Formula; Space group; Method; Remark; Total magnetic moment per atom [Bohr magnetons per atom]
rhombohedral PrCu3ScTc3O12; R-3; r²SCAN+U+rVV10; 4f moments left out; 0.3
triclinic CaBiO(PO4); P-1; r²SCAN+rVV10; -; 0.0
orthorhombic Sc6Ni3P4S2; Cmcm; r2SCAN meta-GGA; -; 0.0
trigonal Cu3WSe5; P312; r²SCAN+rVV10; -; 0.0
monoclinic BaMnTaN3; C2/c; r2SCAN meta-GGA; -; 0.0
tetragonal Gd2PdAuSe5; P-4m2; r²SCAN+rVV10; the magnetic order is undecided; 0.0
trigonal Ti2Mn2FeSn; P-3m1; r2SCAN meta-GGA; -; 1.0
orthorhombic K3Li2Ti2F11; Immm; r²SCAN+U; the magnetic order is undecided; 0.1